When SiH3OH adsorbed on the W(110) surface is calculated with rev-vdW-DF2 (remark: some starts fell apart, so it may be short-lived), the shortest adsorbate-to-substrate Si–W bond distance is 2.51 Å, the shortest adsorbate-to-substrate H–W bond distance is 1.82 Å, the O–H bond length in the adsorbate is 0.97 Å, the O–Si bond length in the adsorbate is 1.65 Å and the longest silicon-hydrogen bond length in the adsorbate is 1.76 Å.